DFT results

Formula; Symmetry; System; Theory; Density of states within about 0.4 eV of the Fermi energy [states/eV per atom]
monoclinic Hf3BSe3; #11; -; BEEF-vdW; 0.248
monoclinic barium scandium phosphide Ba2ScP2; #15; neutral vacant phosphorus site, 30-site supercell; BLYP; 0.751
monoclinic Mg-Y-Au-In compound Mg2Y3Au3In; #8; palladium-for-gold substitution (next to 2 In, 4 Mg and 3 Y), 1 of 9 replaced; GGA-PBEsol; 0.687
orthorhombic titanium niobium phosphide Ti2NbP; #63; -; r2SCAN+D3(BJ); 0.650
MgScS2; R-3m; neutral Mg vacancy, 28-atom cell; GAM; 0.427
monoclinic Ba-Pt compound Ba2Pt3; #15; -; r2SCAN+SOC; 0.355
trigonal hafnium zirconium phosphide Hf3ZrP4; #156; neutral vacant zirconium site, 32-site supercell; GGA-PBEsol; 0.333
tetragonal Rh-Pt compound RhPt3; #123; palladium-for-platinum substitution (site 1 of 2), +2.4% (001) epitaxial strain, dopant fraction 1/24; rev-vdW-DF2; 1.581
cubic Ru-Cu-Al compound RuCu3Al8; #221; neutral aluminum-on-copper antisite, 24-site supercell; BEEF-vdW; 0.390
W3Mo2Si10; I4/mmm; -; mBEEF; 0.102
tetragonal Ta-Ti-Rh compound TaTi9Rh6; #123; intermediate pair; HSE; 0.600
NiAs-type ScTe; P63/mmc; W substituting for Sc, 12.5% W; r²SCAN; 0.670